Mg₂Ti₂C in P3̄m1; r2SCAN; calculated energy gap 0.00 eV
Pr₃Pt₂ in R3̄; r2SCAN (remark: 4f moments left out); magnetization M 0.00 μ_B/atom
NaInSe₂ in R3̄m; r2SCAN; mass density 5.10 g/cc; ΔE vs. competing phases -45 meV atom⁻¹; E_coh 3.14 eV/atom
CaScPt in I4/mmm; r2SCAN; volume per atom 24.0 A^3/atom
Ba₂InN in P2₁/m; HSE06; calculated energy gap 0.00 eV
CuAl₅S₈ in F4̄3m, (110) surface; the study of adsorption in HSE06+D4 (starting from r2SCAN+rVV10's structures); E_ads of CO (HSE06+D4) -0.98 eV
Ca₂(O₂)Cl₂ in C2/m; HSE06; calculated energy gap 5.83 eV
Si:B ([B] = 7×10¹³ cm⁻³, strain ε = +0.48%); VASP (PBEsol) (remark: the next with an even envelope); energy difference between the ground state and the next level 25.6 meV
PbCuI3 in P3m1; r2SCAN+rVV10; volume per atom 35.4 A^3/atom
Rb₃Sb₂Cl₉ in P3̄m1; r2SCAN+rVV10; formation energy from the elements -1.65 eV/atom
1.4 µm thick GaIn₃P₄ layer with a doping concentration of 3 × 10¹⁶ cm⁻³; VASP (mBJ); BV 64.0 V; log₁₀ tunnelling current density at breakdown -16.2 A/cm²; electron ionization threshold energy 3.18 eV; electron drift velocity under breakdown conditions 0.512 10⁷ cm/s; electric field at αp = 10⁴ cm⁻¹ 0.541 MV/cm
ZnTe with a CdTe content of 10% and lithium doping of 10^19.3 cm⁻³, for a growth temperature of 1000 °C and an anion share of 0.2; VASP (PBEsol with hybrid band edges); decimal logarithm of the hole number density per cubic centimetre 17.57; log₁₀ of the concentration of compensating charges in cm⁻³ 18.94; log10 of the solubility limit in cm⁻³ 21.12; chemical potential excess over saturation -0.337 eV
ThCu₂As₂ in P3̄m1; r2SCAN+rVV10; mass density 8.64 g/cc; ΔE vs. competing phases 5 meV atom⁻¹; E_coh 4.90 eV/atom
GdRhAl₄Si₂ in P4/mmm; r2SCAN; mass density 5.02 g/cc; ΔE vs. competing phases 2 meV atom⁻¹; E_coh 4.74 eV/atom; Fermi-level density of states 0.26 per eV per atom
K₂BiTaO₆ in Fm3̄m, (210) surface; r2SCAN+rVV10; surface formation energy 1.03 J/m^2
Mg₄PCl₅ in C2/m; r2SCAN+rVV10; calculated energy gap 2.50 eV
SmFe₂B₂ in Fddd; PBEsol; mass density 7.74 g/cc; Fermi-level density of states 0.84 per eV per atom
InAlO₃ in C2/m; r2SCAN; magnetization M 0.00 μ_B/atom
Pd₃Ag overlayer on Rh(111) (+2% strain, 180 °C); RPBE harmonic vibrations; metal–CO stretching frequency for on-top CO 413 1/cm; C–O stretch frequency of on-top CO 2046 1/cm
Si, doped with 10^20.2 cm⁻³ Ga, grown at 650 °C; VASP (PBEsol with hybrid band edges) (remark: in holes, at the solubility limit); log10 of the doping limit in cm⁻³ 18.63
orthorhombic PtSi in Pnma, (010) surface; PET-MAD, on a structure that it relaxed and DFT didn't; energy of adsorption of CO from a machine-learning force field (MLFF) at the MLFF-relaxed geometry -1.02 eV
LiGdOSe in P4/nmm; r2SCAN; max. atomic moment 6.85 μ_B; saturation magnetic polarisation Js 0.00 T; energy of the lowest non-ferromagnetic order relative to the ferromagnetic state -5 meV per magnetic atom
CuTaTe2 in P21/m; r2SCAN+rVV10; volume per atom 22.0 A^3/atom
cubic cadmium peroxide in Pa3̄; r2SCAN+rVV10; magnetization M 0.00 μ_B/atom